| Formula | System | Functional | Remark | Distance from Si to its nearest bonded Co neighbour [Å] | Distance from Si to its farthest bonded Co neighbor [Å] | Shortest Si–Si bond [Å] | Upper end of the Si–Si bond-length range [Å] | r(Si_surf–Ga_ads) [Å] |
|---|---|---|---|---|---|---|---|---|
| bare CoSi2(111), ending in a Si-Co-Si trilayer | surface Si atom (bonded to 3 Co and 3 Si, and to Ga of the adsorbate; level with the adsorbate-free surface's top heavy atom) beside reacted GaEt3 (split into C4H10Ga (on Co and Si) and C2H5 (on Si)), coverage 0.91 per nm² | r2SCAN+rVV10 | other products may be lower | 2.25 | 2.28 | 2.60 | 2.62 | 2.71 |